According to GGA-PBEsol, the band of the Si-H stretch of SiH bonded to three Si (2 modes per cell) at the reacting site after the step Si-H* + RuCp2 → Si-Ru(C5H5)* + CpH on H-terminated Si(100)-(2×1) (one H per dimer atom) (in-plane cell area of 1.2 nm²) (remark: not checked against measurements; the product may have lower forms; rough, from few k-points) has a sum of the two in-plane components of the infrared intensity per cell of 150 km/mol. At the GGA-PBEsol level, the band of the O-H stretch of hydrogen-bonded OH bonded to Si (the higher in wavenumber of 2 such; one mode per cell) at the reacting site after the step O-SiH2I* + H2O → O-SiH2(OH)* + HI (earlier: SiH2I2 binds at O-H and loses I as HI) on α-cristobalite SiO2(101) with 4.9 single silanols per nm² (1.6 nm² cell) (remark: not checked against measurements; the product may have lower forms) shows an IR band intensity per simulation cell (electric field along the surface normal) of 160 km/mol.